Computed values

crystal; theory; remark; 0 K thermochemical limit for the reaction [eV]
gas-phase dissociative ionization e⁻ + SnCl3(SMe) → SnCl3 + SMe⁺ (rearranged) + 2 e⁻; B2GP-PLYP-D3(BJ)//ωB97X-D3(BJ); not checked against measurements; 10.65
dissociative electron ionisation of an isolated SnCl4(PH3) molecule into SnCl4⁺, neutral PH3 and 2 outgoing electrons; CCSD(T)//ωB97X-D3(BJ); not checked against measurements; 11.40